Calculated properties

We ran r2SCAN+SOC on conduction electrons in NaScSi₂O₆ (C2/c) (remark: The electrons are so heavy that they may hop rather than move in bands, which the calculation assumes) and found that its thermoelectric power at 900 K and a carrier density of 1e+18 cm⁻³ is -843 uV/K, its thermoelectric power at 900 K and a carrier density of 1e+19 cm⁻³ is -645 uV/K, its thermoelectric power at 900 K and a carrier density of 1e+20 cm⁻³ is -446 uV/K and its thermoelectric power at 900 K and a carrier density of 1e+21 cm⁻³ is -246 uV/K.
We ran HSE06+SOC on conduction electrons in Al₂SbP (I4̄2d) and found that its thermoelectric power at 900 K and a carrier density of 1e+18 cm⁻³ is -615 uV/K, its thermoelectric power at 900 K and a carrier density of 1e+19 cm⁻³ is -418 uV/K, its thermoelectric power at 900 K and a carrier density of 1e+20 cm⁻³ is -228 uV/K and its thermoelectric power at 900 K and a carrier density of 1e+21 cm⁻³ is -87 uV/K.
We ran r2SCAN+SOC on electrons in Y2GeO5 (C2/c) and found that its thermoelectric power at 900 K and a carrier density of 1e+18 cm⁻³ is -542 uV/K, its thermoelectric power at 900 K and a carrier density of 1e+19 cm⁻³ is -346 uV/K and its thermoelectric power at 900 K and a carrier density of 1e+20 cm⁻³ is -163 uV/K.
When conduction electrons in monoclinic SrAl₂O₄ is calculated with HSE06+SOC, the thermoelectric power at 900 K and a carrier density of 1e+18 cm⁻³ is -528 uV/K, the thermoelectric power at 900 K and a carrier density of 1e+19 cm⁻³ is -331 uV/K and the thermoelectric power at 900 K and a carrier density of 1e+20 cm⁻³ is -150 uV/K.